compound, system, method, remark, result
monolayer WS2 capped with amorphous HfO2, S atom (bonded to 3 W at 2.37 Å; 3.2 Å from the defect's centre; 1.4 Å into the monolayer WS2 from the other interface) at an S vacancy (charge 0; 1.5 Å into the monolayer WS2 from the interface) in a stack, r2SCAN ΔSCF on HSE06+D3(BJ) geometries, atoms' shifts narrowly missed their lab check; one small model of the interface, ΔEB(S 2p) relative to the same atom in the defect-free system -0.07 eV
m-HfO2, "indium-sulfur pair (In_Hf–S_O), charge +1, on the O site with 3 Hf at 2.04 to 2.14 Å, atom: S with 1 O at 1.71 Å, 1 In at 2.42 Å and 4 Hf at 2.51 to 3.32 Å, part of the defect", HSE06 ΔSCF on r2SCAN geometries, "such values missed their lab check, which had only other elements", S 2p core-level shift with respect to S_O in the 0 charge state 3.00 eV